compound & space group & case & theory & remark & ΔE vs. lowest-energy terrace site [eV] \\
\hline
Ru & #194 & P atom adsorption on the (0001) surface, unreconstructed, on the close-packed B step with triangular microfacet, vicinal (01-19), mean terrace 10.5 Å, A and B steps in alternation, one P per 8.1 Å of step edge, step-adsorbed P binding 1 Ru of the step foot, 2 Ru of the terrace and 2 Ru of the step edge & RPBE on rescaled PBEsol geometries & not checked against measurements & -0.30 \\
Rh & #225 & Cl atom adsorption on the (111) surface, stepped (332) slab, no reconstruction, step type: B (close-packed, triangular microfacet), terrace width: 12.3 Å, coverage: 1 Cl per 8.0 Å of step, site: step, bonded neighbors: 2 edge Rh & DFT-PBEsol & not checked against measurements & -0.19 \\
Cu & #225 & P atom adsorption on the (100) surface, bulk-terminated stepped (9 -1 1) surface, step edge along [011], terrace width 11.4 Å, one P per 7.6 Å of step length, step site coordinated to 2 Cu at the foot of the step, 2 Cu on the terrace and 1 Cu at the step edge & DFT-PBEsol & not checked against measurements & -0.11 \\
Al & #225 & H atom adsorption on the (111) surface, stepped (332) slab, no reconstruction, step type: B (close-packed, triangular microfacet), terrace width: 13.1 Å, coverage: 1 H per 8.5 Å of step, site: step, bonded neighbors: 2 edge Al & RPBE on rescaled PBEsol geometries & not checked against measurements & -0.07 \\